Compound, Symmetry, Functional, Remark, Result
Zr₄Fe₂Al₅, P2/m, r²SCAN, -, nearest-neighbour Fe–Fe distance 2.33 Å; minimum zirconium–iron bond distance d_min 2.67 Å; minimum iron–aluminum bond distance d_min 2.69 Å; nearest-neighbour Al–Al distance 2.71 Å
monoclinic ReO₂, P2₁/c, HSE, -, size of the largest magnetic moment inside any rhenium atomic sphere 0.92 μ_B
Pd8Si2As, C2/m, r²SCAN, -, average Bader volume of Pd 15.9 Å³; average Bader volume of Si 9.9 Å³; average Bader volume of As 14.9 Å³
Rb₂K₂BeP₂, R-3m, r2SCAN+rVV10, -, electric field gradient V_zz at P -2.08 ×10²¹ V/m²; η of the EFG at P 0.00
TaOBr₂, C2/m, r2SCAN+rVV10, -, convex hull distance ΔE_hull 0.0 meV atom⁻¹; cohesion energy 5.34 eV/atom; density 6.56 g/cm^3; formation energy with SOC -1.794 eV/atom
K₂NiTeO₆, R3, r2SCAN+U, -, volume per atom 14 Å3/atom
UNiGa₅, P4/mmm, r²SCAN, -, real relative permittivity (n² − k²) at 633 nm 0.50; imaginary relative permittivity (2nk) at 633 nm 31
In2Bi, Fmmm, r2SCAN+rVV10, -, average Bader volume of In 26.0 Å³; average Bader volume of Bi 31.8 Å³
BiScS₂, P2/c, r2SCAN+rVV10, -, centre of gravity of the occupied S 3p states with respect to the Fermi energy -3.29 eV
RbLi₆NpO₆, R-3m, HSE, -, calculated lowest direct bandgap 3.23 eV
HfZrAs₂, P6₃mc, r²SCAN, "metallic, and in good metals electrons carry most of the heat", Pugh's ductility index (B/G) 1.82; longitudinal wave velocity 5.11 km/s; transverse sound velocity 2.88 km/s; average acoustic velocity 3.21 km/s; Debye characteristic temperature 351 K; minimum lattice thermal conductivity 0.82 W m⁻¹ K⁻¹
SrNpO₄, C2/m, r²SCAN, -, calculated lowest direct bandgap 1.02 eV; calculated band gap with SOC 0.74 eV
TiPd₈Al₂, Immm, r²SCAN, -, intraband plasma frequency 3.90 eV; rms electron group velocity at E_F 4.47 ×10⁵ m/s; ρλ 16.3 ×10⁻¹⁶ Ω m²; lowest Drude plasma frequency 3.41 eV; highest plasma frequency ω_p in any direction 4.28 eV; product of bulk resistivity and mean free path (ρ_0λ) along the optimal axis 15.0 ×10⁻¹⁶ Ω m²
TaRhPtCu, I-4m2, r²SCAN, "metallic, and in good metals electrons carry most of the heat", Pugh's ductility index (B/G) 2.53; longitudinal wave velocity 5.00 km/s; transverse sound velocity 2.54 km/s; average acoustic velocity 2.85 km/s; Debye characteristic temperature 349 K; minimum lattice thermal conductivity 0.95 W m⁻¹ K⁻¹
Ag₂TeSeS₂, Cc, r²SCAN, -, heat of formation -0.1 eV/atom
Ba₂ZnZrSe₅, Cmc2₁, r2SCAN+rVV10, -, occupied Se 4p band center relative to the valence band maximum -1.94 eV